Simulation summary

B2GP-PLYP-D3(BJ)//ωB97X-D3(BJ) predicts that the gas-phase dissociative ionization e⁻ + SnH3Ph → SnH3⁺ + Ph + 2 e⁻ (remark: not checked against measurements) has a minimum energy thermochemically required for the reaction at 0 K of 10.95 eV.

HSE06 on r²SCAN geometries gives an O atom (bonded to 3 In; 2.77 Å from the defect) at an O vacancy holding two H (charge +2; as one H on metal and a hydroxyl; the missing O was bonded to 3 In and 1 Zn; nearest metals In at 2.0 Å, In at 2.5 Å, In at 2.6 Å, Zn at 2.6 Å and In at 3.6 Å) in amorphous In-Ga-Zn oxide (In:Ga:Zn = 5:1:3) (remark: such values missed their lab check; a learned potential made the glass) a C_Q (e²qQ/h) of ¹⁷O of 6.57 MHz.

ωB97M-V/SMD//B3LYP-D4 with no outer waters predicts that [MnF(H2O)5]⁺ in aqueous solution (octahedral, sextet) has a Mn-F bond order (Wiberg) of 0.27, a lowest Mn–OH2 Wiberg bond index of 0.13 and a largest Mn–water Wiberg bond order of 0.14.

HSE gives In on Si's site in HfSiO4 (space group I41/amd) (remark: this charge state isn't settled) an In–O nearest-neighbour bond length for charge -3 of 2.08 angstrom and an off-center displacement of In (charge state -3) of 0.67 angstrom.

PBEsol (partly with r²SCAN force constants) + T-matrix and Boltzmann transport gives the C_{i} defect in diamond-cubic germanium (space group No. 227) (charge +1, 1 unpaired electron, no free-carrier scattering, 1e20 defects/cm³) (remark: the same calculation in r2SCAN missed its lab check on dopants that give free carriers; leaves out scattering by the defect's spin or reorientation; rough, as its electronic state depends on the k-points; the host's gap nearly or wholly closes in this functional; the force constants are rough; sensitive to a small gap between the defect's levels) a relative decrease in lattice thermal conductivity κ_L at 300 K of 45 % and an increase in inverse thermal conductivity at 300 K of 17 m K/kW.

r²SCAN+rVV10 predicts that an unsupported 5-cation-layer HfO2 (211) slab cleaved from the antipolar Pbca phase (indexed on a 10.0 × 5.2 × 5.0 Å cell, with 4 H2O taken up on each face per 89 Å² cell) (remark: not checked against measurements; sensitive to the arrangement of H) has a mean M–(μ_3-O) bond distance on the face with the lower vacuum energy level of 2.13 angstrom, an average Bader charge Q_B of oxygen with 3 neighbouring cations at the face where the vacuum level is lower of -1.32 e, a mean M–(μ_4-O) bond distance on the face with the lower vacuum energy level of 2.16 angstrom, an average Bader charge Q_B of oxygen with 4 neighbouring cations at the face where the vacuum level is lower of -1.34 e, a mean bond distance of OH attached to 1 cation on the side with the lower vacuum level of 2.09 angstrom and an average Bader charge q(OH) at sites with 1 nearest-neighbour cation on the face of lower vacuum level of -0.69 e.

B2GP-PLYP-D3(BJ)//ωB97X-D3(BJ) gives the gas-phase dissociative electron attachment e⁻ + Sn(CH2SiMe3)Cl3 → SnCl3 + CH2SiMe3⁻ (remark: not checked against measurements) a minimum energy thermochemically required for the reaction at 0 K of 2.25 eV.

r²SCAN+rVV10 gives W(NtBu)2(NMe2)2 adsorbed on β-Si3N4(0001) with 6.0 NH2 and 6.0 NH per nm² (coverage 0.67 per nm², intact) (remark: not checked against measurements) an adsorption energy (negative if bound) of -0.83 eV.